{"compound": "Nb5Fe4Si4", "space_group": "I4/m", "method": "DFT-r2SCAN", "plasma frequency [eV]": 1.88, "rms Fermi velocity [×10⁵ m/s]": 2.07, "resistivity times mean free path [×10⁻¹⁶ Ω m²]": 30.8, "lowest plasma frequency [eV]": 1.85, "highest plasma frequency [eV]": 1.93, "resistivity times mean free path along best axis [×10⁻¹⁶ Ω m²]": 29.9}
{"compound": "rhombohedral La₈GeBi₃Te₄", "space_group": "No. 166", "method": "r2SCAN+rVV10", "plasma frequency [eV]": 3.41, "rms Fermi velocity [×10⁵ m/s]": 6.19, "resistivity times mean free path [×10⁻¹⁶ Ω m²]": 26.7, "lowest plasma frequency [eV]": 3.40, "highest plasma frequency [eV]": 3.43, "resistivity times mean free path along best axis [×10⁻¹⁶ Ω m²]": 26.6}
{"compound": "Fe2Co3", "space_group": "R-3m", "method": "DFT-r2SCAN", "plasma frequency [eV]": 7.13, "rms Fermi velocity [×10⁵ m/s]": 6.69, "resistivity times mean free path [×10⁻¹⁶ Ω m²]": 8.13, "lowest plasma frequency [eV]": 7.11, "highest plasma frequency [eV]": 7.15, "resistivity times mean free path along best axis [×10⁻¹⁶ Ω m²]": 8.05}
{"compound": "orthorhombic Ca₃Cu₂Ge₃", "space_group": "No. 63", "method": "DFT-r2SCAN", "plasma frequency [eV]": 3.29, "rms Fermi velocity [×10⁵ m/s]": 4.81, "resistivity times mean free path [×10⁻¹⁶ Ω m²]": 22.8, "lowest plasma frequency [eV]": 2.47, "highest plasma frequency [eV]": 4.25, "resistivity times mean free path along best axis [×10⁻¹⁶ Ω m²]": 14.0}
{"compound": "Y6CO2N3", "space_group": "C2/m", "method": "DFT-r2SCAN", "plasma frequency [eV]": 3.66, "rms Fermi velocity [×10⁵ m/s]": 7.45, "resistivity times mean free path [×10⁻¹⁶ Ω m²]": 27.7, "lowest plasma frequency [eV]": 3.51, "highest plasma frequency [eV]": 3.93, "resistivity times mean free path along best axis [×10⁻¹⁶ Ω m²]": 24.2}
{"compound": "tetragonal La₄MgAg", "space_group": "No. 123", "method": "DFT-r2SCAN", "plasma frequency [eV]": 3.41, "rms Fermi velocity [×10⁵ m/s]": 3.93, "resistivity times mean free path [×10⁻¹⁶ Ω m²]": 17.8, "lowest plasma frequency [eV]": 2.86, "highest plasma frequency [eV]": 3.66, "resistivity times mean free path along best axis [×10⁻¹⁶ Ω m²]": 15.1}
{"compound": "tetragonal Ta₂S₈I", "space_group": "No. 97", "method": "r2SCAN+rVV10", "plasma frequency [eV]": 1.39, "rms Fermi velocity [×10⁵ m/s]": 4.86, "resistivity times mean free path [×10⁻¹⁶ Ω m²]": 134, "lowest plasma frequency [eV]": 0.21, "highest plasma frequency [eV]": 2.39, "resistivity times mean free path along best axis [×10⁻¹⁶ Ω m²]": 45.9}
{"compound": "triclinic VCo₄Ni₂", "space_group": "No. 1", "method": "DFT-r2SCAN", "plasma frequency [eV]": 2.70, "rms Fermi velocity [×10⁵ m/s]": 1.88, "resistivity times mean free path [×10⁻¹⁶ Ω m²]": 15.6, "lowest plasma frequency [eV]": 2.44, "highest plasma frequency [eV]": 3.08, "resistivity times mean free path along best axis [×10⁻¹⁶ Ω m²]": 12.7}